Computed values

Crystal; Space group; System; Theory; Remark; Result
Sc3In2N5; Immm; -; PBEsol; -; "harmonic average of the effective mass of holes over crystal directions 0.434 mₑ; arithmetic mean of the Voigt and Reuss shear moduli 122.0 GPa; Hill-averaged Young's modulus 303.9 GPa; VRH Poisson's ratio 0.246; vL (polycrystal) 7.678 km s⁻¹"
MgZn2Cd3O6; Cm; -; PBE; -; harmonic average of the effective mass of holes over crystal directions 0.357 mₑ
RbK2AgCr2O8; P-3m1; -; vdW-DF-cx; doubtful; harmonic average of the effective mass of holes over crystal directions 5.629 mₑ
Ca4PSbO; I4mm; -; r²SCAN; -; harmonic average of the effective mass of holes over crystal directions 0.370 mₑ
Hf2ZrSnO8; P1; -; PBE; doubtful; harmonic average of the effective mass of holes over crystal directions 2.690 mₑ
Li2BiAsO6; R3; -; AM05; doubtful; harmonic average of the effective mass of holes over crystal directions 3.918 mₑ
SnGeSe2; Pmc21; -; LDA; -; harmonic average of the effective mass of holes over crystal directions 0.348 mₑ
Sr4AlGa3Si4H4; P3m1; -; PBEsol; doubtful: the gap is so narrow that the bands may be inverted; harmonic average of the effective mass of holes over crystal directions 0.576 mₑ
ZrNCl; R-3m; 2D sheet, 1-layer; r2SCAN+rVV10; -; harmonic average of the effective mass of holes over crystal directions 2.290 mₑ
Al5InP4As2; Cm; -; LAK; -; harmonic average of the effective mass of holes over crystal directions 0.426 mₑ
SrCa2F6; Immm; -; PBE+D3(BJ); doubtful; harmonic average of the effective mass of holes over crystal directions 2.188 mₑ
In2Al4As3P3; P3m1; -; PBEsol; -; "harmonic average of the effective mass of holes over crystal directions 0.237 mₑ; formation energy referenced to the P3m1 phases of InAl2As3 and InAl2P3 13.64 meV per atom"
HfSSe; P2/m; sheet, 3 layers; GLLB-SC; -; harmonic average of the effective mass of holes over crystal directions 0.232 mₑ
Sn3PtSe2S6; R-3m; -; PBEsol; -; "harmonic average of the effective mass of holes over crystal directions 0.657 mₑ; formation energy referenced to the R-3m phases of Sn3PtS8 and Sn3PtSe8 7.991 meV per atom"
HfNiSi; F-43m; -; PBE; -; harmonic average of the effective mass of holes over crystal directions 0.676 mₑ
Pb8SeS3Te4; I4/mmm; -; r²SCAN; -; harmonic average of the effective mass of holes over crystal directions 0.104 mₑ